First-principles data

At the RPBE on r2SCAN geometries level, an W atom occupying an Nb site in amorphous NbN (averaged over sites) (remark: not checked against measurements; a learned potential made the glass; sites were chosen for an easy hop of the host's atom) shows a dopant–vacancy pair binding energy, adjacent Nb vacancy, positive if attractive of -0.05 eV.
At the PBEsol on r2SCAN geometries level, an Rh atom occupying an Nb site in amorphous NbN (averaged over sites) (remark: not checked against measurements; a learned potential made the glass; sites were chosen for an easy hop of the host's atom) shows a dopant–vacancy pair binding energy, adjacent Nb vacancy, positive if attractive of -0.08 eV.
According to RPBE on r2SCAN geometries, an Ag atom occupying an Nb site in amorphous NbN (averaged over sites) (remark: not checked against measurements; a learned potential made the glass; some hops differ from the host atom's; sites were chosen for an easy hop of the host's atom) has a dopant–vacancy pair binding energy, adjacent Nb vacancy, positive if attractive of 0.36 eV.
At the PBEsol on r2SCAN geometries level, an Ru atom occupying an Nb site in amorphous NbN (averaged over sites) (remark: not checked against measurements; a learned potential made the glass; sites were chosen for an easy hop of the host's atom) shows a dopant–vacancy pair binding energy, adjacent Nb vacancy, positive if attractive of -0.06 eV.